Computed values

CaMgZn4As4 [P-1]
functional: BLYP
calculated widest gap near the Fermi level: 0.319 eV
calculated gap between filled and empty levels: 0.319 eV

Ta2ScYO8 [P2], neutral antisite scandium on the tantalum sublattice (site 2 of 2), 24-atom cell
functional: DFT (r2SCAN)
net spin moment of the cell: 2 μB
largest spin moment on one atom: 0.532 μB

(11-20) β-MoB2 surface [R-3m], 6.0 Å film
functional: DFT (r2SCAN)
density of states within about 0.2 eV of the Fermi level: 0.420 states/eV per atom

ZrHfO2STe [P2_1]
functional: DFT (r2SCAN)
remark: doubtful: it includes the strain energy of another functional's geometry
energy of formation: -2.47 eV/atom